Computed values

At the r2SCAN meta-GGA level, the point defect V_{Al}⁰ (site 3 of 3) in IrRh4Al5 (P4/mmm, #123) (40-atom cell, from the pure elements) shows a ΔE_f of 2.38 eV.

According to HSE06 hybrid DFT, ordered Hf0.5Zr0.5O2 (Pmn2_1, #31) (remark: doubtful: it includes the strain energy of another functional's geometry) has a mixing enthalpy with respect to Pnma HfO2 and Pnma ZrO2 of 0.834 meV/atom.

According to DFT (PBEsol), ordered Cd0.4Hg0.2Mg0.4S0.8Se0.2 (Imm2, #44) has a formation enthalpy of -0.77 eV atom⁻¹.

At the vdW-DF-cx level, the (100) face of Ag2In3 (P4/mbm, #127) (3.7 Å film) (remark: doubtful) shows a work function Φ of 3.77 eV.